Simulation summary

Crystal; Space group; experimental value; Functional; Remark; Result
ZnMnF5; #15; -; r2SCAN+U; -; "largest atomic magnetic moment 3.28 μB; magnetization 0.00 T; FM stabilisation energy against the most favourable competing order -13 meV per magnetic atom"
Sc3CoC4; Immm; -; r²SCAN; -; "largest atomic magnetic moment 0.56 μB; magnetization 0.00 T; magnitude of the spin polarisation of the Fermi-level density of states 0.0 %; FM stabilisation energy against the most favourable competing order -6 meV per magnetic atom"
EuZnH4; #88; -; r²SCAN; -; "largest atomic magnetic moment 6.67 μB; magnetization 1.16 T; FM stabilisation energy against the most favourable competing order 7 meV per magnetic atom"
KMn2F7; #64; -; r2SCAN+U; -; "largest atomic magnetic moment 3.16 μB; magnetization 0.00 T; FM stabilisation energy against the most favourable competing order -1 meV per magnetic atom"
PbCuO2; #51; -; r²SCAN; -; "largest atomic magnetic moment 0.50 μB; magnetization 0.00 T; FM stabilisation energy against the most favourable competing order -62.7 meV per magnetic atom"
FeO(OH); #19; "FeO(OH) (α (goethite), Pnma): ordered moment = 4 μB (for Fe); FeO(OH) (α, goethite, Pnma): saturation magnetisation = 0.0025 T (298 K, approximate, weak ferromagnetism of antiferromagnet)"; GGA-PBE; -; "largest atomic magnetic moment 3.21 μB; magnetization 0.00 T; FM stabilisation energy against the most favourable competing order -610 meV per magnetic atom"
Ba4Fe4O9; #47; -; r2SCAN+U; the magnetic order is undecided; "largest atomic magnetic moment 3.95 μB; magnetization 0.00 T; magnitude of the spin polarisation of the Fermi-level density of states 94 %; FM stabilisation energy against the most favourable competing order -42 meV per magnetic atom"
TiTaO4; Cmmm; -; r2SCAN+U; -; "largest atomic magnetic moment 0.69 μB; magnetization 0.00 T"